First-principles data

crystal & symmetry & theory & result \\
\hline
tetragonal AlGaHf4 & P4/mcc, No. 124 & r²SCAN & average QTAIM atomic volume of Hf 19.2 Å3; average QTAIM atomic volume of Ga 21.4 Å3; average QTAIM atomic volume of Al 21.2 Å3 \\
monoclinic CsF2Hg & P21/c, No. 14 & r²SCAN & average QTAIM atomic volume of Cs 36.4 Å3; average QTAIM atomic volume of Hg 27.3 Å3; average QTAIM atomic volume of F 17.4 Å3 \\
orthorhombic Ir5Ta3 & Cmmm, No. 65 & r²SCAN & average QTAIM atomic volume of Ta 12.1 Å3; average QTAIM atomic volume of Ir 17.4 Å3 \\
orthorhombic CCr2 & Pbcn, No. 60 & r²SCAN & average QTAIM atomic volume of Cr 10.5 Å3; average QTAIM atomic volume of C 10.7 Å3 \\